AlInO3 (No. 155), neutral In-site vacancy (V_In), 40 atoms per supercell
functional: GGA-PBEsol
total magnetization of the cell: 3 Bohr magnetons
highest spin moment of any atom: 0.369 Bohr magnetons

Ba2LaNbO6 (No. 12), neutral Nb-on-La antisite (Nb_La), 40 atoms per supercell
functional: r2SCAN meta-GGA
remark: doubtful: the moment doesn't fit the electron count, so bands are partly filled on this k-mesh
total magnetization of the cell: 0.889 Bohr magnetons
highest spin moment of any atom: 0.371 Bohr magnetons

Mg4HfN4 (P-43m), C substituting for N, 1 in 16
functional: DFT-LDA
total magnetization of the cell: 1 Bohr magnetons
highest spin moment of any atom: 0.192 Bohr magnetons

Bi3SbTe6, Pb substituting for Bi (site 1 of 3) in a sheet, 1 in 6
functional: GGA-PBE
remark: doubtful: the moment doesn't fit the electron count, so bands are partly filled on this k-mesh
total magnetization of the cell: 0.776 Bohr magnetons
highest spin moment of any atom: 0.083 Bohr magnetons

YNbO4 (No. 13), Ca dopant on an Y site (Ca_Y), substituted fraction x = 1/4
functional: GGA-PBE
remark: doubtful
total magnetization of the cell: 0.000 Bohr magnetons
highest spin moment of any atom: 0.000 Bohr magnetons

WO3 (No. 113), N dopant on an O site (N_O) (next to 1 W), 4.17% N substitution
functional: WC
total magnetization of the cell: 1 Bohr magnetons
highest spin moment of any atom: 0.461 Bohr magnetons

L12 Ni3Fe, neutral interstitial B atom (B_i), 32 atoms per supercell
functional: GGA-PBE
remark: doubtful
total magnetization of the cell: 37.45 Bohr magnetons

TiSiC2 (No. 160), P dopant on a C site (P_C) (next to 1 Si and 3 Ti), substituted fraction x = 1/14
functional: GGA-PBEsol
remark: doubtful
total magnetization of the cell: 0.427 Bohr magnetons
highest spin moment of any atom: 0.046 Bohr magnetons